Computed values

| Crystal | System | Method | Remark | QCC C_Q for Zn-67 [MHz] | Asymmetry parameter η of the electric field gradient tensor |
|---|---|---|---|---|---|
| amorphous In-Ga-Zn oxide (In:Ga:Zn = 3:2:1) | Zn atom (bonded to 4 O; 3.76 Å from the defect) at an O vacancy holding one H (charge +1; as H on metal; the missing O was bonded to 1 In, 1 Ga and 1 Zn; nearest metals Ga at 1.8 Å, Zn at 1.9 Å, In at 2.3 Å, Ga at 3.2 Å and Ga at 3.5 Å) | DFT (r2SCAN) | such values missed their lab check; a learned potential made the glass | -20.4 | 0.61 |